DFT results

4H-SiC (P6_3mc, No. 186), N-for-C substitution adjacent to a P-for-C substitution, most stable geometry for each charge state | hybrid DFT (HSE06) (remark: its two charges lie on unlike sites or axes; not checked against measurements) | transition level above the valence band top at a hydrostatic volume change of -1.5% (+1/0): 2.670 eV | transition level above the valence band top at a hydrostatic volume change of +1.5% (+1/0): 2.626 eV | transition level above the valence band top at -2% biaxial strain in the (001) plane (+1/0): 2.654 eV | transition level above the valence band top at -1% strain under uniaxial stress along [100] in the most favourable orientation (+1/0): 2.592 eV | transition level above the valence band top at +1% strain under uniaxial stress along [100] in the most favourable orientation (+1/0): 2.578 eV
rhombohedral LaAlO3 (R-3c, No. 167), Si-for-Al substitution adjacent to an O monovacancy, most stable geometry for each charge state | hybrid DFT (HSE06) (remark: rough, as the host's stress is far from linear; the pair may not be bound; the supercell may bias an open shell's anisotropy; not checked against measurements) | transition level above the valence band top at a hydrostatic volume change of -1.5% (+3/+2): 3.483 eV | transition level above the valence band top at a hydrostatic volume change of +1.5% (+3/+2): 3.561 eV | transition level above the valence band top at +2% biaxial strain in the (001) plane (+3/+2): 3.505 eV | transition level above the valence band top at -1% strain under uniaxial stress along [100] in the most favourable orientation (+3/+2): 3.441 eV | transition level above the valence band top at +1% strain under uniaxial stress along [100] in the most favourable orientation (+3/+2): 3.501 eV
theta-Al2O3, F-for-O substitution adjacent to a Mg-for-Al substitution, most stable geometry for each charge state | hybrid DFT (HSE06) (remark: the supercell may bias an open shell's anisotropy; not checked against measurements) | transition level above the valence band top at a hydrostatic volume change of -1.5% (+1/0): 0.135 eV | transition level above the valence band top at a hydrostatic volume change of +1.5% (+1/0): 0.181 eV | transition level above the valence band top at -2% biaxial strain in the (001) plane (+1/0): 0.135 eV | transition level above the valence band top at +2% biaxial strain in the (001) plane (+1/0): 0.185 eV | transition level above the valence band top at -1% strain under uniaxial stress along [100] (+1/0): 0.158 eV | transition level above the valence band top at +1% strain under uniaxial stress along [100] (+1/0): 0.157 eV
InP, In interstitial, most stable geometry for each charge state | hybrid DFT (HSE06) | transition level above the valence band top at a hydrostatic volume change of -1.5% (+3/+2): 0.585 eV | transition level above the valence band top at a hydrostatic volume change of +1.5% (+3/+2): 0.612 eV | transition level above the valence band top at -2% biaxial strain in the (001) plane (+3/+2): 0.506 eV | transition level above the valence band top at +2% biaxial strain in the (001) plane (+3/+2): 0.487 eV | transition level above the valence band top at -1% strain under uniaxial stress along [110] (+3/+2): 0.542 eV | transition level above the valence band top at +1% strain under uniaxial stress along [110] (+3/+2): 0.570 eV
cubic In2O3, Zn-for-In substitution adjacent to a Zr-for-In substitution, most stable geometry for each charge state | hybrid DFT (HSE06) (remark: the supercell may bias an open shell's anisotropy; its two charges lie on unlike sites or axes; not checked against measurements) | transition level above the valence band top at a hydrostatic volume change of -1.5% (+1/0): 0.481 eV | transition level above the valence band top at a hydrostatic volume change of +1.5% (+1/0): 0.529 eV | transition level above the valence band top at -2% biaxial strain in the (001) plane in the most favourable orientation (+1/0): 0.511 eV | transition level above the valence band top at +2% biaxial strain in the (001) plane in the most favourable orientation (+1/0): 0.535 eV | transition level above the valence band top at -1% strain under uniaxial stress along [110] in the most favourable orientation (+1/0): 0.506 eV | transition level above the valence band top at +1% strain under uniaxial stress along [110] in the most favourable orientation (+1/0): 0.514 eV
ZnTe, Zn monovacancy, most stable geometry for each charge state | hybrid DFT (HSE06) (remark: not checked against measurements) | transition level above the valence band top at a hydrostatic volume change of -1.5% (-1/-2): 0.453 eV | transition level above the valence band top at a hydrostatic volume change of +1.5% (-1/-2): 0.462 eV | transition level above the valence band top at -2% biaxial strain in the (001) plane in the most favourable orientation (-1/-2): 0.449 eV | transition level above the valence band top at -1% strain under uniaxial stress along [110] in the most favourable orientation (-1/-2): 0.438 eV | transition level above the valence band top at +1% strain under uniaxial stress along [110] in the most favourable orientation (-1/-2): 0.448 eV
AlN, Ge-for-Al substitution adjacent to a Li-for-Al substitution, most stable geometry for each charge state | hybrid DFT (HSE06) (remark: the spin is unsure; its two charges lie on unlike sites or axes; not checked against measurements) | transition level above the valence band top at a hydrostatic volume change of -1.5% (+1/0): 0.615 eV | transition level above the valence band top at a hydrostatic volume change of +1.5% (+1/0): 0.664 eV | transition level above the valence band top at -2% biaxial strain in the (001) plane (+1/0): 0.822 eV | transition level above the valence band top at +2% biaxial strain in the (001) plane (+1/0): 0.477 eV | transition level above the valence band top at -1% strain under uniaxial stress along [100] in the most favourable orientation (+1/0): 0.698 eV | transition level above the valence band top at +1% strain under uniaxial stress along [100] in the most favourable orientation (+1/0): 0.623 eV
monoclinic Ga2O3, Fe-for-Ga substitution adjacent to a Zr-for-Ga substitution, most stable geometry for each charge state | hybrid DFT (HSE06) (remark: the supercell may bias an open shell's anisotropy; not checked against measurements) | transition level above the valence band top at a hydrostatic volume change of -1.5% (+1/0): 3.218 eV | transition level above the valence band top at a hydrostatic volume change of +1.5% (+1/0): 3.122 eV | transition level above the valence band top at -2% biaxial strain in the (001) plane (+1/0): 3.201 eV | transition level above the valence band top at +2% biaxial strain in the (001) plane (+1/0): 3.008 eV | transition level above the valence band top at -1% strain under uniaxial stress along [100] (+1/0): 3.183 eV | transition level above the valence band top at +1% strain under uniaxial stress along [100] (+1/0): 3.156 eV
GaN, B-for-Ga substitution adjacent to a Fe-for-Ga substitution, most stable geometry for each charge state | hybrid DFT (HSE06) (remark: not checked against measurements) | transition level above the valence band top at a hydrostatic volume change of -1.5% (0/-1): 2.613 eV | transition level above the valence band top at a hydrostatic volume change of +1.5% (0/-1): 2.539 eV | transition level above the valence band top at -2% biaxial strain in the (001) plane (0/-1): 2.586 eV | transition level above the valence band top at +2% biaxial strain in the (001) plane (0/-1): 2.412 eV | transition level above the valence band top at -1% strain under uniaxial stress along [100] in the most favourable orientation (0/-1): 2.531 eV | transition level above the valence band top at +1% strain under uniaxial stress along [100] in the most favourable orientation (0/-1): 2.521 eV
alpha-quartz SiO2, C-for-O substitution adjacent to a Ga-for-Si substitution, most stable geometry for each charge state | hybrid DFT (HSE06) (remark: the pair may not be bound; the supercell may bias an open shell's anisotropy; depends on the cell's size; not checked against measurements) | transition level above the valence band top at a hydrostatic volume change of -1.5% (-1/-2): 5.978 eV | transition level above the valence band top at a hydrostatic volume change of +1.5% (-1/-2): 6.124 eV | transition level above the valence band top at -2% biaxial strain in the (001) plane (-1/-2): 5.954 eV | transition level above the valence band top at -1% strain under uniaxial stress along [100] in the most favourable orientation (-1/-2): 5.999 eV | transition level above the valence band top at +1% strain under uniaxial stress along [100] in the most favourable orientation (-1/-2): 6.025 eV